Simulation summary

r2SCAN+rVV10 predicts that the reaction MoCl5 → MoCl4* + Cl* on amorphous Al$_{2}$O$_{3}$ bearing 7.2 fluorine atoms per square nanometer (simulation cell cross-section 1.11 nm²) (remark: one patch of a glass that a learned potential made; the saddle may be that of another motion; the slab has a lower form) has a Bader net atomic charge of the reacting Al at the saddle point of 2.58 e, a Bader net atomic charge of the reacting F at the saddle point of -0.81 e, a Bader net atomic charge of the reacting Mo at the saddle point of 2.16 e and a Bader net atomic charge of the reacting Cl at the saddle point of -0.83 e.

transition-state theory on optB88-vdW//r2SCAN+rVV10 predicts that the reaction HfCl4 → HfCl3* + Cl* (opening one of the surface's Si-Si bonds) on Si$_{0.5}$Ge$_{0.5}$(100) with OH on the Si end and H on the Ge end of each dimer, placed on alternate sides of the row (A = 1.22 nm², P = 10 Pa) (remark: r2SCAN+rVV10 missed its lab check on sticking probabilities; a lower path may exist; one random arrangement of the alloy; the product can fall back, so it assumes a further step that takes 1 s; with estimated vibrations) has a log10 of the net rate per site in s⁻¹ at 150 °C, for this reaction in the absence of competing ones of -28.0, a log10 of the net rate per site in s⁻¹ at 250 °C, for this reaction in the absence of competing ones of -24.9, a log10 of the net rate per site in s⁻¹ at 350 °C, for this reaction in the absence of competing ones of -23.1 and a log10 of the net rate per site in s⁻¹ at 450 °C, for this reaction in the absence of competing ones of -21.8.

r2SCAN+rVV10 gives the reaction HfCl4 → HfCl3* + Cl* at a full inhibitor layer of aniline (bound by aniline → C6H6N* + ½ H2; 3.5 per nm²) on (110) face of tungsten with a half monolayer of atomic oxygen adsorbed in threefold hollow positions (2×1 periodicity) (simulation cell cross-section 1.70 nm²) (remark: not checked against measurements; the top may be a constrained point on the way into the layer) a transition-state level, with the zero of energy at the separated reactants of 0.91 eV and a reaction barrier from the adsorbed state of 1.36 eV.

r2SCAN+rVV10 predicts that the reaction O-H* + Ru(EtCp)2 → O-Ru(EtCp)* + EtCpH (Ru(EtCp)2 = bis(ethylcyclopentadienyl)ruthenium) at a full inhibitor layer of (dimethylamino)dimethyl(octyl)silane (bound by SiMe2(nOct)(NMe2) + H* → SiC10H23* + C2H7N; 2.8 per nm²), less one molecule per cell, on amorphous SiO2 with 4.1 OH per nm² (1.45 nm² cell) (remark: an unconfirmed saddle; one patch of a glass that a learned potential made; the reference layer relaxed to a lower form; the slab has a lower form) has a TS bond length of the reacting H–C pair of 1.10 Å, a TS bond length of the reacting Ru–O pair of 2.85 Å, a TS bond length of the reacting O–H pair of 2.03 Å, a minimum reacting Ru-C separation at the transition state among 5 of 2.17 Å and a reacting Ru-C distance at the transition state, longest of 5 of 2.44 Å.

transition-state theory on optB88-vdW//r2SCAN+rVV10 predicts that the reaction HfCl4 → HfCl3* + Cl* at a full inhibitor layer of pinacolborane (bound by HBpin + H* → BC6H12O2* + H2; 3.3 per nm²) on amorphous HfO2 with 6.7 OH per nm² (1.19 nm² cell, gas at 10 Pa) (remark: not checked against measurements; from a constrained structure, not a true saddle; one patch of a glass that a learned potential made; the final products' energy is unknown; the top may be a constrained point on the way into the layer; with estimated vibrations) has a log10 of the net rate per site in s⁻¹ at 150 °C, for this reaction in the absence of competing ones of -34.0, a log10 of the net rate per site in s⁻¹ at 250 °C, for this reaction in the absence of competing ones of -27.7 and a log10 of the net rate per site in s⁻¹ at 350 °C, for this reaction in the absence of competing ones of -23.5.

transition-state theory on optB88-vdW//r2SCAN+rVV10 predicts that HfCl4 adsorbed on a full inhibitor layer of butanethiol (bound by BuSH + OH* → C4H9S* + H2O; 5.5 per nm²), less one molecule per cell, on wurtzite-phase ZnO(0001) hydroxylated to a coverage of 5.6 bridge-bonded OH per nm² (simulation cell cross-section 1.44 nm²) (remark: not checked against measurements; the polar slab has an unscreened field; with estimated vibrations) has an E$_{a}$(molecular desorption, 250 °C) in the Arrhenius rate law of 0.60 eV, a log10 of the rate coefficient for molecular desorption in s⁻¹ at 150 °C of 10.8, a log10 of the rate coefficient for molecular desorption in s⁻¹ at 250 °C of 12.2 and a log10 of the rate coefficient for molecular desorption in s⁻¹ at 350 °C of 13.1.

optB88-vdW//r2SCAN+rVV10 predicts that the reaction [C8H17S]* + RuO4 → [C8H17S]ORuO3* at a full inhibitor layer of 1-octanethiol (bound by OctSH → C8H17S* + ½ H2; 5.7 per nm²) on clean (0001) facet of Ru (simulation cell cross-section 1.57 nm²) (remark: not checked against measurements; the top may be a constrained point on the way into the layer) has a transition-state level, with the zero of energy at the separated reactants of 0.44 eV.

transition-state theory on r2SCAN+rVV10 gives the reaction [C2H3O2]* + HfCp2Me2 → Me* + [C2H3O2]Hf(C5H5)2Me* (HfCp2Me2 = bis(cyclopentadienyl)dimethylhafnium) at a full inhibitor layer of acetic acid (bound by AcOH → C2H3O2* + ½ H2; 6.7 per nm²), less one molecule per cell, on clean (111) facet of Cu (A = 1.48 nm², P = 10 Pa) (remark: not checked against measurements; from a constrained structure, not a true saddle; the product can fall back, so it assumes a further step that takes 1 s; with estimated vibrations) a log10 of the net rate per site in s⁻¹ at 150 °C, for this reaction in the absence of competing ones of -1.4, a log10 of the net rate per site in s⁻¹ at 250 °C, for this reaction in the absence of competing ones of -1.5 and a log10 of the net rate per site in s⁻¹ at 350 °C, for this reaction in the absence of competing ones of -2.7.

optB88-vdW//r2SCAN+rVV10 gives the reaction [C4H6O2]H* + RuO4 → [C4H6O2]ORuO2(OH)* at a full inhibitor layer of butanoic acid (bound by nPrCOOH → C4H7O2* + ½ H2; 5.6 per nm²) on pristine (100) surface of TiN (simulation cell cross-section 1.78 nm²) (remark: not checked against measurements; an unconfirmed saddle) a transition-state level, with the zero of energy at the separated reactants of 0.27 eV.

optB88-vdW//r2SCAN+rVV10 predicts that the reaction MoCl5 → MoCl4* + Cl* at a full inhibitor layer of pyridine (bound by pyridine → C5H4N* + ½ H2; 5.2 per nm²) on bare c-TaN(100) (distorted) (simulation cell cross-section 1.54 nm²) (remark: not checked against measurements; from a constrained structure, not a true saddle; its electronic state is in doubt; the adsorbed precursor is ionized, so this holds only at about one per cell; the ideal slab's distortion is peculiar to this cell; the reference layer relaxed to a lower form) has a reaction barrier from the adsorbed state of 1.16 eV.

transition-state theory on r2SCAN+rVV10 predicts that (cyclopentadienyl)tris(dimethylamido)hafnium adsorbed on bare WC(0001) with an outermost W layer (simulation cell cross-section 0.88 nm²) (remark: not checked against measurements) has an E$_{a}$(molecular desorption, 250 °C) in the Arrhenius rate law of 3.51 eV, a log10(A$_{des}$ / s⁻¹) for molecular desorption at 250 °C of 24.3, a log10 of the rate coefficient for molecular desorption in s⁻¹ at 150 °C of -17.6, a log10 of the rate coefficient for molecular desorption in s⁻¹ at 250 °C of -9.5, a log10 of the rate coefficient for molecular desorption in s⁻¹ at 350 °C of -4.1 and a log10 of the rate coefficient for molecular desorption in s⁻¹ at 450 °C of -0.2.

transition-state theory on rev-vdW-DF2//r2SCAN+rVV10 gives the reaction MoO2Cl2 → MoOCl2* + O* at a full inhibitor layer of ethanol (bound by EtOH → C2H5O* + H*; 5.1 per nm²) on bare C54 TiSi$_{2}$(001) surface (A = 1.57 nm², P = 10 Pa) (remark: not checked against measurements; from a constrained structure, not a true saddle; the inhibitors move aside, over an unknown barrier; the slab has a lower form; the top may be a constrained point on the way into the layer; with estimated vibrations) an E$_{a}$(from adsorbed state, 400 °C) in the Arrhenius rate law of 0.46 eV, a base-10 logarithm of the unimolecular rate constant from the adsorbed state in s⁻¹ at 400 °C of 7.3, a base-10 logarithm of the reverse rate coefficient in s⁻¹ at 400 °C of 0.9 and a log10 of the site-normalised forward rate (s⁻¹) at 400 °C, reverse step neglected of -2.0.

transition-state theory on r2SCAN+rVV10 predicts that the reaction O-[C6H11]* + HfCl4 → O-HfCl3* + [C6H11]Cl at a full inhibitor layer of 3-hexyne (bound by hexyne + H* → C6H11*; 2.7 per nm²) on amorphous WO3 with 4.1 OH per nm² (a model of tungsten's native oxide) (1.46 nm² cell, gas at 10 Pa) (remark: not checked against measurements; from a constrained structure, not a true saddle; one patch of a glass that a learned potential made; the separated products may be too high; with estimated vibrations) has a log10 of the net rate per site in s⁻¹ at 150 °C, for this reaction in the absence of competing ones of -16.4, a log10 of the net rate per site in s⁻¹ at 250 °C, for this reaction in the absence of competing ones of -13.5 and a log10 of the net rate per site in s⁻¹ at 350 °C, for this reaction in the absence of competing ones of -11.4.

r2SCAN+rVV10 gives the reaction C6H9* + H2O → hexyne + OH* at a full inhibitor layer of 3-hexyne (bound by hexyne → C6H9* + ½ H2; 3.4 per nm²) on clean (0001) facet of Co (simulation cell cross-section 1.47 nm²) a d$_{TS}$(H–C) of the bond formed in the reaction of 1.41 Å, a d$_{TS}$(O–H) of the bond cleaved in the reaction of 1.21 Å, a smallest of the 7 scissile carbon–cobalt bond distances at the transition state of 2.03 Å, a longest carbon–cobalt distance in the transition state among the 7 such bonds broken in the reaction of 2.43 Å, a minimum possible magnitude of the transition state's imaginary frequency of 1321 cm⁻¹ and a ΔE$_{ZPE}$ of the transition state with respect to the isolated reactants of -0.03 eV.

HSE06-D3(BJ)//r2SCAN+rVV10 gives HfCl4 adsorbed on a full inhibitor layer of 3-hexyne (bound by hexyne + H* → C6H11*; 2.8 per nm²) on wz-CoO(0001) with 5.7 bridging OH nm⁻², as a model of the native oxide on cobalt (simulation cell cross-section 1.40 nm²) (remark: not checked against measurements) a molecular ΔE$_{ads}$ (negative for binding) of -0.44 eV.

transition-state theory on optB88-vdW//r2SCAN+rVV10 gives the reaction [C6H5N]H* + Ru(EtCp)2 → [C6H5N]Ru(EtCp)* + EtCpH (Ru(EtCp)2 = bis(ethylcyclopentadienyl)ruthenium) at a full inhibitor layer of aniline (bound by aniline + OH* → C6H6N* + H2O; 4.3 per nm²), less one molecule per cell, on amorphous InGaZnO4 with 6.9 OH per nm² (1.16 nm² cell, gas at 10 Pa) (remark: not checked against measurements; a higher saddle may lie on the way; crowded by its periodic images; one patch of a glass that a learned potential made; the slab has a lower form; with estimated vibrations) a base-10 logarithm of the unimolecular rate constant from the adsorbed state in s⁻¹ at 250 °C of -26.0.

transition-state theory on rev-vdW-DF2//r2SCAN+rVV10 gives the reaction Ru(cymene)(chd) → C16H21Ru* + H* (by C-H scission; Ru(cymene)(chd) = (1,3-cyclohexadiene)(p-cymene)ruthenium) on clean (110) facet of Mo (A = 1.12 nm², P = 10 Pa) (remark: this method missed its lab check on sticking probabilities; crowded by its periodic images) a base-10 logarithm of the reverse rate coefficient in s⁻¹ at 250 °C of 10.4 and a log10 of the reaction probability per surface collision at 250 °C of 0.0.

transition-state theory on optB88-vdW//r2SCAN+rVV10 predicts that the reaction [C4H9S]* + HfCl4 → Cl* + [C4H9S]HfCl3 at a full inhibitor layer of butanethiol (bound by BuSH → C4H9S* + ½ H2; 6.5 per nm²), less one molecule per cell, on pristine (110) surface of NiAl (A = 0.92 nm², P = 10 Pa) (remark: not checked against measurements; a structure isn't fully relaxed; from a constrained structure, not a true saddle; the reference layer relaxed to a lower form; the top may be a constrained point on the way into the layer; with estimated vibrations) has a base-10 logarithm of the unimolecular rate constant from the adsorbed state in s⁻¹ at 250 °C of -22.3.

transition-state theory on optB88-vdW//r2SCAN+rVV10 gives the reaction O-H* + TiCl4 → O-TiCl3* + HCl at a full inhibitor layer of acetylacetone (enol) (bound by Hacac + OH* → C5H7O2* + H2O; 2.0 per nm²) on amorphous TiO$_{2}$ surface bearing 4.1 OH groups per nm² (A = 1.46 nm², P = 10 Pa) (remark: not checked against measurements; from a constrained structure, not a true saddle; one patch of a glass that a learned potential made; the products lie above the transition state; with estimated vibrations) a log10 of the net rate per site in s⁻¹ at 150 °C, for this reaction in the absence of competing ones of 4.3, a log10 of the net rate per site in s⁻¹ at 250 °C, for this reaction in the absence of competing ones of 4.2 and a log10 of the net rate per site in s⁻¹ at 350 °C, for this reaction in the absence of competing ones of 4.2.

transition-state theory on ωB97M-V//r2SCAN+rVV10 gives the reaction N-H* + Hf(NMe2)4 → N-Hf(NMe2)3* + HNMe2 (Hf(NMe2)4 = tetrakis(dimethylamido)hafnium) on β-Si$_{3}$N$_{4}$(0001) with 6.0 Si-H/nm² and 6.0 NH/nm² (A = 1.50 nm², P = 10 Pa) (remark: r2SCAN+rVV10 missed its lab check on sticking probabilities) a log10 of the net rate per site in s⁻¹ at 150 °C, for this reaction in the absence of competing ones of -7.5, a log10 of the net rate per site in s⁻¹ at 250 °C, for this reaction in the absence of competing ones of -7.4, a log10 of the net rate per site in s⁻¹ at 350 °C, for this reaction in the absence of competing ones of -7.4 and a log10 of the net rate per site in s⁻¹ at 450 °C, for this reaction in the absence of competing ones of -7.3.

r2SCAN+rVV10 gives (1-ethyl-1,4-cyclohexadiene)(ethylbenzene)ruthenium adsorbed on 4H-SiC(0001) with each outermost Si atom capped by a single OH (simulation cell cross-section 0.98 nm²) (remark: crowded by its periodic images; on the hexagonally stacked one of this polytype's two terraces) a closest H···H contact between the adsorbed molecule and the surface of 2.04 Å, a max. Δd/d$_{0}$ of the molecule's Ru-C bonds on adsorption of 3 % and a Bader net charge of the adsorbate of 0.02 e.

r2SCAN+rVV10 predicts that the reaction O-[C4H12NSi]* + MoCl5 → O-MoCl4* + [C4H12NSi]Cl at a full inhibitor layer of bis(dimethylamino)dimethylsilane (bound by SiMe2(NMe2)2 + H* → SiC4H12N* + C2H7N; 2.0 per nm²), less one molecule per cell, on native oxide of molybdenum, modeled as amorphous MoO$_{3}$ with 4.1 OH per nm² (simulation cell cross-section 1.46 nm²) (remark: an unconfirmed saddle; one patch of a glass that a learned potential made) has a TS bond length of the reacting Si–Cl pair of 2.24 Å, a TS bond length of the reacting Mo–O pair of 1.90 Å, a TS bond length of the reacting Si–O pair of 1.95 Å and a TS bond length of the reacting Mo–Cl pair of 2.57 Å.

rev-vdW-DF2//r2SCAN+rVV10 predicts that the reaction O-H* + Mo(cht)(CO)3 → O-Mo(CO)3(cht·H)* (Mo(cht)(CO)3 = tricarbonyl(cycloheptatriene)molybdenum) on hydroxylated m-ZrO$_{2}$($\bar{1}$11) with 4.5 bridging OH/nm² (simulation cell cross-section 1.33 nm²) (remark: not checked against measurements) has a ΔE$_{rxn}$ (separated reactants → adsorbed products) of -0.49 eV.

transition-state theory on optB88-vdW//r2SCAN+rVV10 predicts that the reaction Si-H* + Hf(OiPr)4 → Si-OiPr* + HfH(OiPr)3 (Hf(OiPr)4 = tetraisopropoxohafnium) on Si(100)-(2×1) with two H per dimer, one on each dimer atom (A = 2.36 nm², P = 10 Pa) (remark: not checked against measurements) has an E$_{a}$ for desorption of the gaseous product (Arrhenius, 250 °C) of 1.15 eV and a log10 of the desorption rate constant of the gaseous product in s⁻¹ at 250 °C of 8.6.

transition-state theory on HSE06-D3(BJ)//r2SCAN+rVV10 gives the reaction [C6H5N]H* + Hf(NMe2)4 → [C6H5N]Hf(NMe2)3* + HNMe2 (Hf(NMe2)4 = tetrakis(dimethylamido)hafnium) at a full inhibitor layer of aniline (bound by aniline + OH* → C6H6N* + H2O; 3.3 per nm²), less one molecule per cell, on hydroxylated hexagonal La$_{2}$O$_{3}$(0001) (10.0 OH/nm²) (A = 1.20 nm², P = 10 Pa) (remark: not checked against measurements; the slab has a lower form; the surface has many forms, and lower ones may exist; with estimated vibrations) a log10 of the net rate per site in s⁻¹ at 150 °C, for this reaction in the absence of competing ones of -8.1, a log10 of the net rate per site in s⁻¹ at 250 °C, for this reaction in the absence of competing ones of -7.4 and a log10 of the net rate per site in s⁻¹ at 350 °C, for this reaction in the absence of competing ones of -7.3.